tetragonal SiC (silicon carbide) (P42/mnm) | PET-OMAD-S+D3(BJ) (machine-learned potential) | lowest ω_opt(Γ) (< 0 if imaginary): 134.7 cm-1
ScTi2Al4 (I4/mmm) | r²SCAN | electrical resistivity at 300 K: 28.9 μΩ-cm